| formula | space group | method | shear modulus (VRH average) [GPa] | Young's modulus (Voigt–Reuss–Hill average) [GPa] | largest normal-mode wavenumber at the simulation cell's Brillouin-zone center [cm^-1] | formation energy referenced to the R-3m phases of Zr2FeAl3 and Ti2FeAl3 [meV per atom] | ν_H | longitudinal sound velocity v_l (polycrystalline) [km s⁻¹] |
|---|---|---|---|---|---|---|---|---|
| rhombohedral ZrTi3Fe2Al6 | R3m, no. 160 | PET-OMat-S (machine-learned potential) | 73.80 | 184.1 | 506.3 | 4.592 | 0.247 | 6.966 |